Computed values

crystal & symmetry & case & theory & remark & result \\
\hline
Pt$_4$Co$_2$Pd$_2$Fe & Cm & - & DFT-PBEsol & - & magnetization M 0.96 Bohr magnetons per atom \\
Al$_5$Co$_4$Mo & P4/mmm & - & hybrid DFT (HSE06) & - & compression modulus 201 GPa \\
MgP$_2$O$_6$ & P$\bar{3}$1m & on the lattice of MgAs2O6 & DFT (r2SCAN) & - & C33 157.2 GPa; C44 48.24 GPa; Poisson's ratio (Hill) 0.164; polycrystalline P-wave velocity 7.724 km s⁻¹; polycrystalline transverse sound velocity 4.896 km s⁻¹; Debye temperature derived from elastic moduli 745.7 K \\
C$_6$H$_{16}$O$_{14}$ & P$\bar{1}$ & - & SCAN+rVV10 & - & theoretical minimum direct band gap 5.702 eV \\
A15 Nb$_3$Sb & - & -1% uniaxial strain along [001] & DFT (r2SCAN) & - & average DOS within approximately ±0.2 eV of the Fermi level 0.496 states/eV per atom; strain energy per atom 1.857 meV/atom; longitudinal stress in uniaxial tension (+) or compression (−) -3.027 GPa \\
ordered Hf$_{1.5}$Ti$_{0.5}$Pt$_3$ & Amm2 & +0.5% biaxial strain in the (001) plane & PET-OMat-S (machine-learned potential) & - & volume 17.5 Å³/atom \\
CuBC$_4$N$_4$ & P$\bar{4}$3m & - & DFT-PBEsol & doubtful & hole eff. mass (directional harmonic avg.) 3.618 m0 \\
Sr$_2$Si$_3$ & Cmcm & +1.2% biaxial strain in the (001) plane & DFT-PBEsol & - & volume 24.4 Å³/atom \\